Compound & Symmetry & Functional & Result & measured \\
\hline
cubic potassium bismuthide & - & r2SCAN meta-GGA & crystal density 3.40 g/cm³; formation energy ΔE_cp relative to the most competing phases 13 meV atom⁻¹; cohesive energy (E_coh) 1.71 eV per atom & K3Bi (hexagonal, P63/mmc): density 2.98 g/cm³ (calculated (X-ray) density) \\
Cs4Co3FeO8 & Cm & r2SCAN+U & crystal density 4.77 g/cm³; formation energy ΔE_cp relative to the most competing phases 8 meV atom⁻¹ & - \\
CdFe2O4 & R3m & r2SCAN meta-GGA & crystal density 5.82 g/cm³; formation energy ΔE_cp relative to the most competing phases 91 meV atom⁻¹; cohesive energy (E_coh) 4.58 eV per atom & CdFe2O4 (spinel, Fd-3m): density 5.76 g/cm³ (X-ray density) \\
cubic Ni₂FeSe₄ & Fd3̄m, cubic & r2SCAN meta-GGA & crystal density 6.17 g/cm³; cohesive energy (E_coh) 3.82 eV per atom; density of states at the Fermi level 0.42 per eV per atom & - \\
tetragonal U₂Ru₅PdC₂ & P4/mmm, tetragonal & r2SCAN+rVV10 & crystal density 12.77 g/cm³; formation energy ΔE_cp relative to the most competing phases 204 meV atom⁻¹; cohesive energy (E_coh) 6.66 eV per atom; density of states at the Fermi level 0.51 per eV per atom & - \\
4H-zinc sulfide & - & r2SCAN meta-GGA & crystal density 4.13 g/cm³; formation energy ΔE_cp relative to the most competing phases -598 meV atom⁻¹; cohesive energy (E_coh) 3.19 eV per atom & ZnS (phase not stated): density 4100 kg/m³ (Ag-activated scintillator), cohesive energy 147 kcal/mol (four-coordinate structure) \\
orthorhombic cobalt tetraboride & Pnnm, orthorhombic & r2SCAN meta-GGA & crystal density 4.69 g/cm³; formation energy ΔE_cp relative to the most competing phases 89 meV atom⁻¹; cohesive energy (E_coh) 5.92 eV per atom; density of states at the Fermi level 0.19 per eV per atom & - \\
L10 PtZn & - & GGA-PBE & crystal density 14.82 g/cm³; formation energy ΔE_cp relative to the most competing phases -116 meV atom⁻¹; cohesive energy (E_coh) 3.88 eV per atom; density of states at the Fermi level 0.23 per eV per atom & - \\